Simulation summary

With r²SCAN+rVV10 on rescaled r²SCAN geometries, we obtain for B bound to the N vacancy in orthorhombic MoN (molybdenum nitride) (Pnma, No. 62) (B next to 6 Mo) (remark: not checked against measurements) a binding energy of interstitial B to the vacancy (positive if they attract, without zero-point energy) of 4.45 eV and a binding energy of interstitial B to the vacancy (positive if they attract, with zero-point energy from r2SCAN) of 4.47 eV.